DFT results

## rhombohedral Ag8LaTe6 in R-3, In incorporated on the Ag sublattice (InAg) (7-fold site), on 1 of 16 sublattice sites
mBEEF results
remark: doubtful: it includes the strain energy of another functional's geometry
substitutional energy: -0.65 eV